Simulation summary

ZnCdHg2S4 (I-42m) | r2SCAN+rVV10 | mean atomic volume 23.7 Å^3/atom
TiW2O8 (C2/c) | evGW0 | calculated E_gap 4.31 eV